According to PBEsol on HSE06 geometries, B on Al's site next to O on N's site in wurtzite AlN in P63mc (charge 0, spin 1/2, about Cs symmetry, nucleus: Al with 4 N at 1.89 to 1.92 Å, 3.11 Å from the atom with the most spin, mean of 2 alike) (remark: the isotropic part lacks core polarization) has a ²⁷Al isotropic hyperfine coupling constant of 26.7 MHz and a ²⁷Al anisotropic hyperfine constant b (A∥ = a + 2b) of 1.48 MHz.

According to HSE06, a vacancy–Hf defect pair (V(Al)–Hf(Al)) in corundum (aluminum(III) oxide) (charge -1, spin 1/2, about C1 symmetry, nucleus: Al with 6 O at 1.88 to 1.94 Å, part of the defect, 3.66 Å from the atom with the most spin) (remark: the isotropic part lacks core polarization) has a ²⁷Al isotropic hyperfine coupling constant of -0.37 MHz and a ²⁷Al anisotropic hyperfine constant b (A∥ = a + 2b) of 0.38 MHz.